We ran r2SCAN+rVV10 on the (0001) surface of BaSe2 (P63/mmc) (remark: the crystal distorts in a learned potential) and found that its depth of the valence band maximum below the vacuum level in semilocal DFT is 5.10 eV and its electron affinity (semilocal DFT) is 3.33 eV.